Calculated properties

amorphous In-Ga-Zn oxide (In:Ga:Zn = 5:1:3), H atom (of a hydroxyl; nearest O at 0.997 and 1.72 Å; its O has Zn at 2.02 Å (which has 4 O), Zn at 2.03 Å (4 O), Zn at 2.08 Å (4 O)) at interstitial H (charge +1; as a hydroxyl; nearest metals Zn at 2.3 Å, Zn at 2.4 Å, Zn at 2.6 Å, In at 2.8 Å and Zn at 3.0 Å) by HSE06 on r2SCAN geometries (remark: such values missed their lab check, which had only other elements; a learned potential made the glass) → nuclear quadrupole coupling constant C_Q of ²H 0.203 MHz, EFG asymmetry parameter η 0.03